Simulation summary

compound	space group	case	theory	remark	result
methylated amorphous SiO2 (a model of SiOCH), with 2.8 Si-CH3 and 1.4 OH per nm²	-	reaction CH3O3S* + H2 → MeSO3H + H* at a full inhibitor layer of methanesulfonic acid (bound by MeSO3H + OH* → CH3SO3* + H2O; 0.7 per nm²), 1.45 nm² cell, gas at 10 Pa	transition-state theory on ωB97M-V//r2SCAN+rVV10	r2SCAN+rVV10 missed its lab check on layers' densities and losses; one patch of a glass that a learned potential made; the slab may have a lower form	Arrhenius activation energy of the reaction from the adsorbed state (250 °C) 1.90 eV; log10 of the rate constant of the reaction from the adsorbed state in s⁻¹ (250 °C) -9.3; log10 of the reverse rate constant in s⁻¹ (250 °C) 2.1; Arrhenius activation energy of desorption of the gaseous product (250 °C) 0.45 eV; log10 of the rate constant of desorption of the gaseous product in s⁻¹ (250 °C) 11.9; log10 of the reaction probability per collision (250 °C) -21.3
dicobalt hexacarbonyl tert-butylacetylene adsorbed on hydroxylated monoclinic HfO2(-111), with 2.3 terminal OH and 2.3 bridging OH per nm²	-	molecularly adsorbed at 0.76 per nm²	r2SCAN+rVV10	-	net Bader charge on the adsorbate -0.01 e; vacuum level shift on adsorption -0.67 eV
θ-TaN(0001), with a full layer of NH in the places of the next N	-	Cl atom (in Cl3Hf; bonded to Hf; accepting an H bond from N; one of 3 alike) of the adsorbed product of the step N-H* + HfCl4 → N-HfCl3* + HCl, at a coverage of 1.12/nm²	PBEsol ΔSCF on r2SCAN+rVV10 geometries	not checked against measurements; an idealized termination; the slab is probably too thin, so it may be 0.4 eV off; the product may have lower forms	core-level Cl 2p3/2 binding-energy shift (relative to Cl bonded to Hf in gaseous HfCl4, after adding the adsorbate-free surface's work function) -5.17 eV
hydrogenated amorphous silicon carbon nitride (SiCN:H) with 39 at.% H (model composition Si36N22C28H54)	-	reaction Si-C + HBr → Si-Br + H-C of one molecule with one Si-C bond, pre-reaction complex at one 1.92 Å Si–C bond chosen for a low-energy transition state, attacked Si bonded to 2 N and 2 C, leaving C bonded to 1 H and 3 Si at 93°, 102° and 146° to that bond	r2SCAN+rVV10	the glass is a bond-switching model	distance from the attacked Si to the leaving C 1.92 Å; distance from the attacked Si to the molecule's Br 5.46 Å; distance from the molecule's Br to the transferred H 1.47 Å; distance from the leaving C to the transferred H 5.92 Å
IrH(PF3)3* → Ir(PF3)3* + H* on Al/Ir-terminated IrAl(110)	-	-	r2SCAN+rVV10//rev-vdW-DF2	the same calculation in rev-vdW-DF2 missed its lab check	activation barrier from the adsorbed reactant 0.04 eV
uncharged aqueous species [Fe(C3H2O4)(H2O)4]	-	octahedral, quintet, ligand bound by 2 carboxyl O; ligand, in any protonation state: malonate	B3LYP-D4/C-PCM with no outer waters	-	highest harmonic wavenumber 3836 cm-1
2H-tungsten(IV) selenide	-	pair made of Se-site N and a Se monovacancy (N_Se–V_Se), polytype 2H, measured unit-cell dimensions, charge q = -1	DFT (r2SCAN)	such values missed their lab check, which had only other elements; the ground state's spin is unsure	initial-state Se 3d binding-energy shift from the perfect crystal (one atom 4.9 Å from the defect's centre) -0.37 eV; initial-state Se 3d binding-energy shift from the perfect crystal (one atom 5.3 Å from the defect's centre) -0.37 eV
GeSi3	P-4m2	Si-site K (K_Si), at the 2g position of the ordered alloy, a site surrounded by 2 Si and 2 Ge atoms at 2.38 Å on average	DD-RSH-CAM	this method missed its lab check	transition level above valence band (+1/0) 0.10 eV; transition level below conduction band (+1/0) 0.79 eV